| crystal | space group | system | theory | remark | result |
|---|---|---|---|---|---|
| RuFeK2S6 | R3m | - | DFT-PBEsol | - | formation energy -0.61 eV per atom |
| ordered HgSe0.75Te0.25 | Pmn2_1 | neutral missing mercury atom (VHg) (site 1 of 3), 32-atom supercell, referenced to the pure elements | DFT (LDA) | doubtful | formation energy 2.25 eV |
| NiPdCo2(11-20) surface | P-6m2 | 5.1 Å slab | DFT-r2SCAN | - | density of states within about 0.2 eV of the Fermi level 0.868 states/eV per atom; spin polarisation near the Fermi level -66.71 %; largest spin moment on one atom 2.154 μB |
| L12 Rh3Ti | - | rhenium substituting for titanium (ReTi), site fraction 1/8 | r2SCAN+SOC | - | density of states within about 0.4 eV of the Fermi level 0.712 states/eV per atom |
| ZrHf2PbO7 | P2_1/m | - | DFT-r2SCAN | - | mean electron effective mass 0.92 electron masses |
| TiAl3 | I4/mmm | Zr substituting for Ti (site 1 of 2), 25% Zr | DFT-HSE06 | - | density of states within about 0.4 eV of the Fermi level 0.269 states/eV per atom |
| TcNa2I6 | R-3 | bromine substituting for iodine (BrI), site fraction 1/24 | DFT-r2SCAN | doubtful: it includes the strain energy of another functional's geometry | substitution energy -0.47 eV |
| Pt3Fe2(010) surface | Fdd2 | 12.9 Å slab | DFT-r2SCAN | doubtful: the cells may differ in a second way, such as a distortion that only some of them made, so their differences needn't come from the stated change | work function 4.55 eV |